Computed values

| Compound | Symmetry | Functional | Result |
|---|---|---|---|
| CaZnF4 | I41/a | DFT-r2SCAN | centre of the most intense infrared absorption band 418 cm⁻¹; intensity of the strongest IR band 415 km/mol; total infrared intensity 1446 km/mol; highest polar LO phonon frequency 523 cm⁻¹ |
| La2SnO5 | Pnma, #62 | DFT-r2SCAN | volume per atom 15 Å³ per atom |